Computed values

| Compound | Space group | System | Theory | Remark | Result |
|---|---|---|---|---|---|
| the reaction MoF2* → MoF* + F* on Mo(110) precovered with 3.6 F per nm² | - | 1.12 nm² cell | harmonic transition-state theory on optB88-vdW//rev-vdW-DF2 | the same calculation in rev-vdW-DF2 missed its lab check on clean surfaces' barriers | lg(k_fwd/s⁻¹) at 200 °C 3.0; lg(k_fwd/s⁻¹) at 300 °C 4.8; lg(k_fwd/s⁻¹) at 400 °C 6.0; log₁₀(k_−1/s⁻¹), reverse step, per site with θ = 1 for each reacting adsorbate, T = 300 °C 5.9 |
| (001)-oriented polar orthorhombic Hf₀.₅Zr₀.₅O₂ (space group Pca2_1) between short-circuited (110)-oriented tungsten electrodes | - | 8 cation planes thick, ordered alloy, bcc W strained to fit the film, abrupt single-domain model, polarization counted from cubic fluorite, with Ti in place of all the outermost cations at its top interface | LDA on r2SCAN+rVV10 geometries | not checked against measurements; such voltages were far off in lab checks, mostly with the wrong sign | built-in bias Vbi (TE minus BE electron barrier, D = 0) 0.08 V |
| otherwise hydrogen-terminated 4H-SiC(0001̄) surface with steps one bilayer high | - | reaction Br* + H* → HBr(g) (recombinative desorption) at an atom of a step's edge and a top atom bonded to it (Si-Br and C-H), surface supercell of 2.62 nm² | r2SCAN+rVV10 | this method missed its lab check on barriers; the saddle may be that of another motion | activation energy barrier (Ea) 3.65 eV; energy barrier of the reverse surface reaction, from adsorbed products 0.11 eV; maximum uphill energy along the full pathway through desorption, from any state to any later one 3.93 eV |
| amorphous Si₃N₄ film surface with NH₂ and NH site densities of 4.3 and 4.3 nm⁻², respectively | - | bis(tert-butylimido)bis(dimethylamido)molybdenum adsorbed on a full inhibitor layer of acetic acid (bound by AcOH + NH2* → C2H3O2* + NH3; 4.3 per nm²), supercell area 1.16 nm², p_gas = 10 Pa | transition-state theory on ωB97M-V//r2SCAN+rVV10 | not checked against measurements; crowded by its periodic images; one patch of a glass that a learned potential made; the slab has a lower form; with estimated vibrations | base-10 logarithm of the equilibrium fractional coverage of the intact adsorbate at 250 °C, without reactions -6.4 |
| Cu | Fm3̄m | neutral point defect V_Cu | optB86b-vdW on r2SCAN geometries | not checked against measurements | formation energy 1.14 eV |
| gas-phase addition reaction of WOF₄ with NH₃ giving W(NH₂)(OH)F₄ | - | - | ωB97X-D3(BJ) | - | q_Hirshfeld(W) in the product 0.90 e |
| diamond cubic Si | - | (C_Si + Au_Si) complex, N↑ − N↓ equivalent to 0 μB at q = +1 and 1 μB at q = 0 | HISS + one-dimensional multiphonon theory with HSE06 coupling | such values missed their lab check badly, and real capture can be far faster | hole-capture cross section of the 0 charge state at 300 K, direct multiphonon process 5.5e-16 cm² |
| GeCl2 adsorbed on α-cristobalite SiO2(101) with 4.9 single silanols per nm² | - | coverage 0.61 per nm², intact | RPBE-D3//r2SCAN+rVV10 | the same calculation in r2SCAN+rVV10 missed its lab check | electronic adsorption energy ΔE_ads, exothermic negative -0.70 eV |